At the PBEsol level, InTlK2O2Se2 (space group Pmm2) (shear strain of +3.6% between the [100] and [001] directions) shows a density of states within about 0.4 eV of the Fermi level of 0.193 states/eV per atom, an energy relative to the unstrained cell of -0.319 meV/atom and a shear stress of -0.047 GPa.